Simulation summary

Crystal	Space group	Case	Theory	Remark	Result
AlLiNi₄Se₈	F4̄3m	-	SevenNet-l3i5 (machine-learned potential)	-	shear modulus (Hill average) 20.02 GPa; Young's modulus (Hill average) 54.91 GPa; elastic constant C11 88.98 GPa; elastic constant C12 62.12 GPa; elastic constant C44 26.17 GPa
ordered Sn₀.₅Ge₀.₅Sb₂Te₄	-	freestanding sheet	RPBE	doubtful	ionization potential 5.0 eV